Task: estimate the r²SCAN result for Mg3Zn2Se5 (I-4m2) (+3% uniaxial strain along [110]).
Answer: elastic strain energy 2.575 meV per atom and tension-positive uniaxial stress 1.160 GPa

Q: What does GGA-PBEsol give for Sc2CdGa3 (P3m1)?
A: The ΔH_f is -0.53 eV/atom.

Task: estimate the optB88-vdW result for La6As2SbBi3 (C2/m).
Answer: mean density of states in a window of roughly ±0.4 eV centred on E_F 0.214 states/eV per atom

Q: What does LDA give for tetragonal GaN₄PZn₂ (I4̄, tetragonal)?
A: The cell volume per atom is 10.4 Å³ per atom.